DFT results

Crystal; Symmetry; Theory; Theoretical VBM–CBM gap [eV]
SnGeSe4; C2/m, #12; HSE06; 0.5